DFT results

crystal & space group & case & functional & remark & result \\
\hline
RuNiSi4 & P4/mmm & - & PET-OMat-S (machine-learned potential) & - & mean atomic volume 14 Å³ per atom \\
GeSiO4(100) & P-421m & 4.3 Å slab & DFT (LDA) & - & E_surf 1.4 J/m2 \\
NbVN2 & P3m1 & - & DFT-PBEsol & - & mean atomic volume 12 Å³ per atom \\
InAl3AsBi3(010) & Cm & 11.1 Å slab & DFT (LDA) & - & E_vac − E_VBM 4.7 eV \\
CoO & - & (001)-cut slab, roughly 12 Å in thickness, outermost Co sites occupied by Mn & DFT (LDA) & - & net spin moment 1.6 μB per atom \\
WAsBr & P63mc & - & DFT (LDA) & - & electron band mass 0.46 m_e \\
RhCo2 & P-3m1 & (10-10) surface, 11.3 Å film & DFT-PBE & - & net spin moment 1.4 μB per atom \\
TaNb3N4 & Imm2 & (100) surface, 7.4 Å film & DFT-PBEsol & - & average nearest-neighbor distance 2.090 angstrom; slab thickness d between the centres of the outermost atoms 5.872 angstrom; shortest nearest-neighbor distance 1.991 angstrom \\
HfSe2(001) & P21/c & 9.7 Å slab & DFT-PBEsol & - & EA 4.3 eV \\
LaBiO2I2 & - & tin incorporated on the bismuth sublattice in a sheet, sublattice concentration 1/4 & PET-MAD-S 1.6 (machine-learned potential) & - & substitutional energy 0.4 eV \\
L12-ordered CuPt3 & - & - & MACE-MPA-0 (machine-learned potential) & - & θD from the mean sound velocity 277.0 K \\
Li2CuVS4 & P-42m & - & LAK & - & electron band mass 2.26 m_e \\
PdNiSi2 & Pmc21 & - & DFT-PBEsol & - & lattice constant a 3.375 angstrom; b 5.839 angstrom; lattice constant c 5.346 angstrom; ρ_calc 6.974 g/cm³; average nearest-neighbor distance 2.326 angstrom; shortest nearest-neighbor distance 2.303 angstrom \\
Sr3HfTi2O9 & Cmmm & gallium incorporated on the titanium sublattice, sublattice concentration 1/4 & DFT-PBEsol & - & lattice constant a 5.595 angstrom; b 16.78 angstrom; lattice constant c 3.993 angstrom; ⟨dNN⟩ (dopant site, 6-fold coordination) 1.987 angstrom; relative change in volume per atom 0.147 % \\
Ru5Si3 & Pbam & - & PET-OMat-S (machine-learned potential) & - & mean atomic volume 13 Å³ per atom \\
delta3-MoN & - & carbon incorporated on the nitrogen sublattice (site 2 of 2), sublattice concentration 1/16 & DFT-PBE & - & lattice constant a 5.755 angstrom; lattice constant c 5.666 angstrom; ⟨dNN⟩ (dopant site, 6-fold coordination) 2.167 angstrom; relative change in volume per atom 0.179 % \\
SnSi2C3 & Imm2 & boron incorporated on the carbon sublattice (4-fold site), sublattice concentration 1/15 & DFT-PBE & - & lattice constant a 3.217 angstrom; b 9.854 angstrom; lattice constant c 4.666 angstrom; ⟨dNN⟩ (dopant site, 2-fold coordination) 1.945 angstrom; relative change in volume per atom 1.138 % \\
Mg4SSeTe2 & Pm & - & PBE0 & - & calculated largest energy gap near the Fermi level 3.094 eV; calculated HOMO-LUMO gap 3.094 eV \\
Ge & - & gallium on a lattice site, sublattice concentration 1/32 & DFT-r2SCAN & doubtful: it includes the strain energy of another functional's geometry & substitutional energy 0.0 eV \\
TiSiGe & Fdd2 & - & DFT-r2SCAN & doubtful: it includes the strain energy of another functional's geometry & formation energy -0.4 eV atom⁻¹ \\
Bi3SbTe6 & - & neutral antisite antimony on the bismuth sublattice (site 1 of 3) in a sheet, 20-atom host supercell & DFT-PBE & - & calculated largest energy gap near the Fermi level 0.747 eV; calculated HOMO-LUMO gap 0.747 eV \\
CrTaSe4 & P-6m2 & neutral F interstitial, 24-atom cell & rev-vdW-DF2 & doubtful & maximum host-atom displacement 0.125 angstrom \\
OsGa3(001) & P42/mnm & 13.5 Å slab & DFT-r2SCAN & doubtful: it includes the strain energy of another functional's geometry & E_surf 2.1 J/m2 \\
InGaSe2 & P63mc & - & PBE+D3(BJ) & - & frequency of the lowest Γ-point optical mode (negative values denote imaginary frequencies) 17.74 cm^-1 \\